Calculated properties

PBEsol predicts that substitutional nickel (NiCo) in hcp Co in P6$_{3}$/mmc, No. 194 has a m$_{loc}$ (solute) of 0.7 Bohr magnetons and a ΔM$_{tot}$ (defective minus pristine cell) of -0.7 Bohr magnetons.